Computed values

When tetragonal nickel (I4/mmm, No. 139) is calculated with PET-OMat-S (machine-learned potential), the energy relative to fcc is 76.47 meV per atom. We ran GFN1-xTB (tight binding) on hexagonal close-packed platinum (remark: doubtful: it relaxed to a cell whose proportions differ from the given one's by over 8%) and found that its energy relative to fcc is -31.21 meV per atom. We ran PET-OMAD-S (machine-learned potential) on 4H-metallic silver (P6₃/mmc, No. 194) (starting from the P63/mmc structure) and found that its energy relative to fcc is 3.52 meV per atom.